Calculated properties

## ZrVTe$_4$ (space group P2/m)
HSE06 hybrid DFT results
computed band gap: 0.00 eV

## C$_{11}$H$_{17}$N$_5$S$_2$ (space group P$\bar{1}$)
r²SCAN+rVV10 shifted to the HSE06 gap results
589 nm refractive index along an indicatrix axis inclined at 44° to a: 1.65
refractive index at 589 nm in a direction 32° from the b axis: 1.85
principal index of refraction at λ = 589 nm with vibration direction 41° from c: 2.33

## Sc2PSe (space group R-3m)
r2SCAN meta-GGA results
elastic shear modulus: 64.7 GPa
Young's modulus E: 158 GPa
negative ratio of transverse to axial strain: 0.22
density: 4.23 g/cm3
K: 93.9 GPa
universal anisotropy factor A$_U$: 0.35

## Ba2La2CoW2O12 (space group R-3m)
r²SCAN+U results
formation energy from the elements: -2.91 eV/atom